When a Hf atom (bonded to 8 O at 2.05 to 2.60 Å; 3.3 Å from the defect's centre; 1.4 Å into the monoclinic HfO2 from the interface) at an O vacancy with added N (charge +2; spin moment 1 μB; 0.3 Å into the amorphous SiO2 from the interface) in a stack of m-HfO2(001) on a-SiO2 is calculated with HSE06 (remark: one small model of the interface; includes a wider rearrangement of the stack; atoms move off their sites), the ground-state IAO charge of Hf is 1.59 e.
When a Hf atom (bonded to 5 O at 1.90 to 2.12 Å; 2.2 Å from the defect's centre; 1.6 Å into the amorphous HfO2 from the interface) at an O vacancy (charge +2; 0.5 Å into the amorphous In3GaZn2O8 from the interface) in a stack of a-HfO2 on a-In3GaZn2O8 is calculated with HSE06 (remark: one small model of the interface; includes a wider rearrangement of the stack), the ground-state IAO charge of Hf is 1.53 e.
When a Hf atom (bonded to 8 O at 2.08 to 2.46 Å; 2.1 Å into the amorphous HfO2 from the SiO2/HfO2 interface nearest the channel's upper face) in a stack of Si0.5Ge0.5(001) channel strained to Si with HfO2/SiO2 as gate dielectric is calculated with HSE06 (remark: one small model of the interface; the alloy is an ordered stand-in), the ground-state IAO charge of Hf is 1.53 e.
When a Hf atom (bonded to 7 O at 2.05 to 2.60 Å and 1 Cl at 2.52 Å; bonded to the added Cl; 0.8 Å into the orthorhombic Hf0.5Zr0.5O2 from the interface) at an O vacancy with added Cl (charge -1; 0.6 Å into the orthorhombic Hf0.5Zr0.5O2 from the interface) in a stack of o-Hf0.5Zr0.5O2(100) on a-SiO2 is calculated with HSE06 (remark: one small model of the interface; the alloy is an ordered stand-in), the ground-state IAO charge of Hf is 1.58 e.
When a Hf atom (bonded to 6 O at 2.00 to 2.43 Å and 1 Cl at 2.44 Å; bonded to the added Cl; 2.6 Å into the amorphous HfO2 from the interface) at an O dangling bond (backed by two Hf) with Cl in place of the O (charge 0; 1.0 Å into the amorphous HfO2 from the interface) in a stack of amorphous HfO2 film on a monolayer of WS2 is calculated with HSE06 on HSE06+D3(BJ) geometries (remark: one small model of the interface), the ground-state IAO charge of Hf is 1.40 e.
When a Hf atom (bonded to 4 O at 1.95 to 2.16 Å and 1 N at 2.04 Å; 0.4 Å into the amorphous HfO2 from the SiO2/HfO2 interface nearest the channel's lower face) in a stack of HfO2/N-incorporated SiO2 on (001) silicon is calculated with HSE06 (remark: one small model of the interface), the ground-state IAO charge of Hf is 1.56 e.
We ran HSE06 on a Hf atom (bonded to 6 O at 2.07 to 2.37 Å; 2.5 Å from the defect's centre; 3.5 Å into the amorphous HfO2 from the interface) at an O vacancy (charge -2; spin moment 2 μB; 5.1 Å into the amorphous HfO2 from the interface) in a stack of a-HfO2 on a-Al2O3 (remark: one small model of the interface; includes a wider rearrangement of the stack) and found that its ground-state IAO charge of Hf is 1.12 e.